DFT results

According to r²SCAN, tetragonal Cd₂TeS (P4̄m2, tetragonal) (remark: doubtful: it includes the strain energy of another functional's geometry) has an energy of mixing from CdTe and CdS in the F-43m structure of 39.04 meV/atom.